DD-r2SCAN run on rutile GeO2 (space group P42/mnm), interstitial Ta, in the lowest form on its migration path (remark: a rival form or path lies close; not checked against measurements) finished: lowest eigenvalue of the elastic dipole tensor in charge state +3, with the Fermi level at the VBM (positive for lattice expansion) = 45.8 eV, intermediate principal value of the force dipole tensor (elastic dipole, positive for dilation of the crystal) in the +3 charge state, E_F at the valence band top = 58.2 eV, largest principal value of the elastic dipole tensor in charge state +3 with the Fermi level at the VBM (positive for lattice expansion) = 61.2 eV
HSE run on ordered Hf0.5Zr0.5O2 (space group Pc), complex of F replacing O and Ta replacing Hf, an ordered alloy, in its lowest form at each charge (remark: the pair may not be bound; not checked against measurements) finished: lowest eigenvalue of the elastic dipole tensor in charge state +2, with the Fermi level at the VBM (positive for lattice expansion) = -7.3 eV, intermediate principal value of the force dipole tensor (elastic dipole, positive for dilation of the crystal) in the +2 charge state, E_F at the valence band top = -2.5 eV, largest principal value of the elastic dipole tensor in charge state +2 with the Fermi level at the VBM (positive for lattice expansion) = 4.0 eV
HSE run on bixbyite Y2O3, complex of Ge replacing Y and N replacing O, in its lowest form at each charge (remark: the supercell may bias an open shell's anisotropy; not checked against measurements) finished: lowest eigenvalue of the elastic dipole tensor in charge state +1, with the Fermi level at the VBM (positive for lattice expansion) = -10.3 eV, intermediate principal value of the force dipole tensor (elastic dipole, positive for dilation of the crystal) in the +1 charge state, E_F at the valence band top = -7.4 eV, largest principal value of the elastic dipole tensor in charge state +1 with the Fermi level at the VBM (positive for lattice expansion) = -4.8 eV
HSE run on CuAu-I ordered In0.5Ga0.5As (space group P-4m2), Ag replacing Ga, an ordered alloy, in its lowest form at each charge (remark: not checked against measurements) finished: lowest eigenvalue of the elastic dipole tensor in charge state -2, with the Fermi level at the VBM (positive for lattice expansion) = 1.9 eV, intermediate principal value of the force dipole tensor (elastic dipole, positive for dilation of the crystal) in the -2 charge state, E_F at the valence band top = 1.9 eV, largest principal value of the elastic dipole tensor in charge state -2 with the Fermi level at the VBM (positive for lattice expansion) = 5.8 eV
HSE run on wurtzite AlN, complex of Ca replacing Al and Li replacing Al, in its lowest form at each charge (remark: not checked against measurements) finished: lowest principal value of the force dipole tensor at defect charge q = 0 (positive when it dilates the crystal) = 8.4 eV, middle principal value of the elastic dipole tensor P_ij at q = 0 (positive = expands the crystal) = 19.3 eV, elastic dipole tensor, max. principal value (q = 0, > 0 for expansion) = 27.3 eV
r²SCAN run on wurtzite GaN (space group P63mc), F on N's site next to a vacancy of Ga, in its lowest form at each charge (remark: the spin is unsure; not checked against measurements) finished: lowest eigenvalue of the elastic dipole tensor in charge state +1, with the Fermi level at the VBM (positive for lattice expansion) = 2.5 eV, intermediate principal value of the force dipole tensor (elastic dipole, positive for dilation of the crystal) in the +1 charge state, E_F at the valence band top = 5.7 eV, largest principal value of the elastic dipole tensor in charge state +1 with the Fermi level at the VBM (positive for lattice expansion) = 9.5 eV
DD-r2SCAN run on α-Al2O3 (space group R-3c), Ca on Al's site next to Mg on Al's site, in its lowest form at each charge (remark: the pair may not be bound; not checked against measurements) finished: lowest eigenvalue of the elastic dipole tensor in charge state -2, with the Fermi level at the VBM (positive for lattice expansion) = 11.8 eV, intermediate principal value of the force dipole tensor (elastic dipole, positive for dilation of the crystal) in the -2 charge state, E_F at the valence band top = 38.9 eV, largest principal value of the elastic dipole tensor in charge state -2 with the Fermi level at the VBM (positive for lattice expansion) = 40.9 eV
r²SCAN run on cubic BAs (space group F-43m), complex of Be replacing B and a H interstitial, in its lowest form at each charge (remark: the pair may not be bound; not checked against measurements) finished: lowest eigenvalue of the elastic dipole tensor in charge state -2, with the Fermi level at the VBM (positive for lattice expansion) = 7.6 eV, intermediate principal value of the force dipole tensor (elastic dipole, positive for dilation of the crystal) in the -2 charge state, E_F at the valence band top = 8.8 eV, largest principal value of the elastic dipole tensor in charge state -2 with the Fermi level at the VBM (positive for lattice expansion) = 15.4 eV
HSE run on zinc-blende AlAs (space group F-43m), complex of N replacing As and the As vacancy, in the lowest form on its migration path (remark: not checked against measurements) finished: lowest eigenvalue of the elastic dipole tensor in charge state -1, with the Fermi level at the VBM (positive for lattice expansion) = -33.2 eV, intermediate principal value of the force dipole tensor (elastic dipole, positive for dilation of the crystal) in the -1 charge state, E_F at the valence band top = -31.2 eV, largest principal value of the elastic dipole tensor in charge state -1 with the Fermi level at the VBM (positive for lattice expansion) = -17.7 eV
DD-r2SCAN run on monoclinic HfO2, complex of Ta replacing Hf and Y replacing Hf, in its lowest form at each charge (remark: the supercell may bias an open shell's anisotropy; not checked against measurements) finished: lowest eigenvalue of the elastic dipole tensor in charge state +1, with the Fermi level at the VBM (positive for lattice expansion) = 2.6 eV, intermediate principal value of the force dipole tensor (elastic dipole, positive for dilation of the crystal) in the +1 charge state, E_F at the valence band top = 5.0 eV, largest principal value of the elastic dipole tensor in charge state +1 with the Fermi level at the VBM (positive for lattice expansion) = 6.8 eV
r²SCAN run on baddeleyite (ZrO2), complex of Nb replacing Zr and a H interstitial, in its lowest form at each charge (remark: the supercell may bias an open shell's anisotropy; not checked against measurements) finished: lowest eigenvalue of the elastic dipole tensor in charge state -1, with the Fermi level at the VBM (positive for lattice expansion) = -4.0 eV, intermediate principal value of the force dipole tensor (elastic dipole, positive for dilation of the crystal) in the -1 charge state, E_F at the valence band top = 1.4 eV, largest principal value of the elastic dipole tensor in charge state -1 with the Fermi level at the VBM (positive for lattice expansion) = 5.3 eV
DD-r2SCAN run on 4H-SiC (space group P63mc), complex of Ga replacing Si and P replacing Si, in its lowest form at each charge (remark: not checked against measurements) finished: lowest principal value of the force dipole tensor at defect charge q = 0 (positive when it dilates the crystal) = 1.8 eV, middle principal value of the elastic dipole tensor P_ij at q = 0 (positive = expands the crystal) = 2.4 eV, elastic dipole tensor, max. principal value (q = 0, > 0 for expansion) = 2.7 eV